First-principles data

Ba6Ag5Ga (C2/m), Zn dopant on an Ag site (site 3 of 3), 1 in 10 by DFT-r2SCAN -> energy of substitution 0.16 eV